DFT results

| Formula | Symmetry | System | measured | Functional | Result |
|---|---|---|---|---|---|
| tetragonal zirconium oxide | - | +1% biaxial strain in the (100) plane | ZrO2 (tetragonal, P42/nmc): smallest direct gap 5.87 eV (film, nanostructure, 5 nm layers in Al2O3 nanolaminate, Al2O3 absorption subtracted, optical transmission and reflection) | evGW0@PBEsol | calculated smallest valence-to-conduction band gap at the same k-point 6.058 eV |
| Hf2SiGeO8 | I-4m2 | - | - | HISS | calculated smallest valence-to-conduction band gap at the same k-point 8.167 eV |
| NaCuSe (sodium copper selenide) | Cmcm | - | - | r2SCAN+D3(BJ)-ATM | calculated smallest valence-to-conduction band gap at the same k-point 2.179 eV |
| CdI2-type silicon(IV) sulfide | - | +3% biaxial strain in the (0001) plane | - | HSE06+D3 | calculated smallest valence-to-conduction band gap at the same k-point 2.811 eV; strain energy per atom 24.40 meV atom⁻¹; average of the two in-plane principal stresses (tension taken as positive) 6.782 GPa |